1. Mg$_3$Ga in I4/mmm: LAK (remark: doubtful: it includes the strain energy of another functional's geometry) E$_f$ -0.04 eV per atom
2. Ga4Al2P3As3 in P-4m2: DFT (r2SCAN) E$_f$ -0.55 eV per atom
3. Ca$_2$SbF in Pmmn: DFT (r2SCAN) E$_f$ -2.29 eV per atom
4. Ba$_2$TiSnS$_6$ in R$\bar{3}$: hybrid DFT (HSE06) E$_f$ -1.43 eV per atom
5. B2 cobalt monosilicide: DFT (r2SCAN) E$_f$ -0.35 eV per atom; vs experiment: CoSi (FeSi type, P213): formation enthalpy -24 kcal/mol, or -0.52 eV/atom
6. Nb$_2$Fe$_3$Sn$_2$ in R3m: hybrid DFT (HSE06) E$_f$ 0.31 eV per atom
7. In$_2$Ga$_3$PAs$_4$ in R3m: hybrid DFT (HSE06) E$_f$ -0.40 eV per atom
8. RuIrGa$_2$ in P4/mmm: AM05 E$_f$ -0.42 eV per atom